{"formula": "Cd5Be3S7Te", "sg": "Cm, monoclinic", "case": "-3% uniaxial deformation along [010]", "xc": "HSE", "theoretical smallest direct gap [eV]": 2.157, "strain energy per atom [meV atom⁻¹]": 4.794, "uniaxial stress σ (positive in tension) [GPa]": -2.259}
{"formula": "MoCu3S4", "sg": "Ima2, orthorhombic", "xc": "HSE", "theoretical bandgap [eV]": 0.00}